Within ωB97M-V//ωB97X-D3(BJ), the gas-phase dissociation AlH3(CO)⁺ (in loosely held pieces) → AlH3 + CO⁺ (remark: not checked against measurements) is found to have a dissociation energy at 0 K of 5.63 eV.
the Al adatom on Al/Y-terminated C15 Al2Y(111) (lowest-energy termination, no surface reconstruction) was studied in RPBE (remark: the same calculation in r2SCAN missed its lab check on pure metals' adatoms; uses lower magnetic states in which it wasn't relaxed; this ideal face wouldn't be stable in equilibrium), where its migration barrier equals 0.23 eV and its activation energy of diffusion, formation plus migration (stoichiometric crystal at 300 °C) equals 1.20 eV.
Within HSE06 on r2SCAN geometries, an O atom (bonded to 3 In and 1 Zn; 3.96 Å from the defect) at interstitial H (charge +1; as a hydroxyl; nearest metals Zn at 2.4 Å, Zn at 2.6 Å, In at 2.6 Å, In at 2.8 Å and In at 3.0 Å) in amorphous indium zinc oxide with an atomic In:Zn ratio of 1:1 (remark: such values missed their lab check; a learned potential made the glass) is found to have a quadrupole coupling C_Q of ¹⁷O of 2.51 MHz.
Within r2SCAN+rVV10, a short-circuited Al(111)/wurtzite Al0.67Sc0.33N(0001)/Al(111) capacitor (8 cation planes thick, ordered alloy with zigzag chains of the rarer cation, fcc Al strained to fit the film, abrupt single-domain model, with 1/3 F added for each outermost cation at its top interface, polarized away from the top interface) (remark: the same calculation in HSE06 missed its lab check; an electrode reconstructed) is found to have an electron barrier (interface that the polarization points away from) of 1.70 eV, an electron barrier (interface that the polarization points toward) of 1.02 eV, a hole barrier (interface that the polarization points away from) of 1.42 eV and a hole barrier (interface that the polarization points toward) of 2.11 eV.